- C14H10Cl2N2 (P21/c): r²SCAN+rVV10 average volume of carbon atoms by Bader partitioning 10.2 Å³, average volume of hydrogen atoms by Bader partitioning 6.1 Å³, average volume of nitrogen atoms by Bader partitioning 14.8 Å³, average volume of chlorine atoms by Bader partitioning 29.0 Å³
- C4H8CdF4MoN2O4 (P3221): r²SCAN+rVV10 average volume of nitrogen atoms by Bader partitioning 13.9 Å³, average volume of hydrogen atoms by Bader partitioning 3.3 Å³, average volume of cadmium atoms by Bader partitioning 14.8 Å³, average volume of molybdenum atoms by Bader partitioning 8.8 Å³, average volume of carbon atoms by Bader partitioning 10.0 Å³, average volume of oxygen atoms by Bader partitioning 18.0 Å³
- Zr2TiNi4As4 (Pm): r²SCAN average volume of zirconium atoms by Bader partitioning 13.5 Å³, average volume of titanium atoms by Bader partitioning 10.6 Å³, average volume of nickel atoms by Bader partitioning 13.0 Å³, average volume of arsenic atoms by Bader partitioning 20.6 Å³
- Ca2YMg9 (R-3m): r²SCAN average volume of calcium atoms by Bader partitioning 17.8 Å³, average volume of yttrium atoms by Bader partitioning 25.0 Å³, average volume of magnesium atoms by Bader partitioning 25.2 Å³
- K4Cr2O7 (C2): r²SCAN+U average volume of potassium atoms by Bader partitioning 19.6 Å³, average volume of chromium atoms by Bader partitioning 7.9 Å³, average volume of oxygen atoms by Bader partitioning 18.1 Å³
- Ag3MnI2F6 (C2/m): r²SCAN+U average volume of silver atoms by Bader partitioning 20.1 Å³, average volume of manganese atoms by Bader partitioning 6.3 Å³, average volume of iodine atoms by Bader partitioning 34.5 Å³, average volume of fluorine atoms by Bader partitioning 14.5 Å³
- YMgSb (I4/mmm): r²SCAN+rVV10 average volume of yttrium atoms by Bader partitioning 18.2 Å³, average volume of magnesium atoms by Bader partitioning 11.6 Å³, average volume of antimony atoms by Bader partitioning 44.5 Å³
- Mg3InBi (P-1): r²SCAN+rVV10 average volume of magnesium atoms by Bader partitioning 9.5 Å³, average volume of indium atoms by Bader partitioning 43.0 Å³, average volume of bismuth atoms by Bader partitioning 48.7 Å³